DFT results

Gd$_{2}$Ni$_{2}$Zn intermetallic [#71], (001) facet / r2SCAN / surface energy σ: 1.2 J m⁻²
Pr$_{2}$Sn$_{3}$Bi intermetallic [#65], (131) facet / r2SCAN / surface energy σ: 0.8 J m⁻²
antiperovskite Ca$_{3}$SbN, (110) facet / r2SCAN (remark: may be polar) / surface energy σ: 1.7 J m⁻²
strontium nickel tantalum oxide (Sr$_{2}$NiTaO$_{6}$) [#87], (001) facet / r2SCAN / surface energy σ: 1.2 J m⁻²
Pb$_{8}$In$_{15}$SbO$_{40}$ [#8], (11-1) facet / r2SCAN / surface energy σ: 0.8 J m⁻²
hafnium niobium boride (Hf$_{3}$Nb$_{2}$B$_{6}$) [#65], (111) facet / r2SCAN / surface energy σ: 3.0 J m⁻²
CrFe$_{4}$ intermetallic [#69], (010) facet / r2SCAN / surface energy σ: 2.3 J m⁻²
Zr$_{4}$BN$_{2}$ [#12], (20-1) facet / r2SCAN / surface energy σ: 2.0 J m⁻²
hafnium nitride (Hf$_{5}$N$_{2}$) [#15], (112) facet / LDA / surface energy σ: 2.3 J m⁻²
barium zinc arsenide (Ba$_{2}$ZnAs$_{2}$) [#72], (120) facet / r2SCAN+rVV10 / surface energy σ: 0.6 J m⁻²
TiO(SO$_{4}$) [#15], (011) facet / r2SCAN+rVV10 / surface energy σ: 0.8 J m⁻²
manganese gallium nitride (Mn$_{6}$Ga$_{2}$N) [#123], (001) facet / r2SCAN / surface energy σ: 1.2 J m⁻²
Be$_{2}$GeSiP$_{4}$ [#82], (110) facet / r2SCAN / surface energy σ: 1.2 J m⁻²
BaSiTeO$_{6}$ [#149], (11-24) facet / r2SCAN / surface energy σ: 0.9 J m⁻²
Y2SiTe [I41/amd], (100) surface / r2SCAN / surface energy σ: 0.6 J m⁻²
CuAg2PTe4 [I-4], (100) slab / r2SCAN+rVV10 (remark: perhaps lowered by a distortion) / surface energy σ: 0.5 J m⁻²